Calculated properties

Q: What does HSE06 on r2SCAN geometries give for an O atom (bonded to 2 In, 1 Ga and 1 Zn; to 2 In and 1 Ga without the defect; 2.85 Å from the defect) at interstitial H (charge -1; as a hydroxyl; nearest metals In at 2.4 Å, Zn at 2.5 Å, Ga at 2.6 Å, Zn at 2.9 Å and In at 3.0 Å) in amorphous-phase InGaZnO4 (remark: such values missed their lab check; a learned potential made the glass; the structure isn't a minimum in HSE06; it may ionize in a larger cell; metals trap two of the electrons, and in HSE06 such forms are almost never as stable as charge +1)?
A: The quadrupole coupling C_Q of ¹⁷O is 4.03 MHz.

Q: What does LAK on r2SCAN geometries give for an O atom (bonded to 2 In and 1 Ga at 2.03 to 2.08 Å) in a-InGaO (In:Ga = 3:1) (pristine, quenched model 4) (remark: such values missed their lab check; a learned potential made the glass)?
A: The quadrupole coupling C_Q of ¹⁷O is 4.91 MHz.

Task: estimate the r2SCAN result for an O atom (bonded to 3 In and 1 Ga; 2.92 Å from the defect) at interstitial H (charge -1; as a hydroxyl; nearest metals Zn at 2.3 Å, In at 2.6 Å, In at 2.7 Å, In at 3.0 Å and In at 3.0 Å) in amorphous multicomponent oxide with In, Ga and Zn cations in a mole ratio of 2:1:1 (remark: such values missed their lab check; a learned potential made the glass; it may ionize in a larger cell; metals trap two of the electrons, and in HSE06 such forms are almost never as stable as charge +1).
Answer: quadrupole coupling C_Q of ¹⁷O -2.22 MHz and field-gradient asymmetry η 0.53

Task: estimate the HSE06 on r2SCAN geometries result for an O atom (bonded to 3 In and 1 Ga at 1.87 to 2.43 Å) in amorphous multicomponent oxide with In, Ga and Zn cations in a mole ratio of 10:1:1 (pristine, quenched model 2) (remark: such values missed their lab check; a learned potential made the glass).
Answer: quadrupole coupling C_Q of ¹⁷O 4.31 MHz